Computed values

Compound & Space group & Theory & Result \\
\hline
monoclinic Ge2 I6 Mn1 & C2/m, No. 12 & r2SCAN+rVV10 & net spin moment 0.6 μB/atom \\
cubic Li1 Ni1 Si1 Y1 & F-43m, No. 216 & r2SCAN50 & average volume per atom 15 Å3/atom \\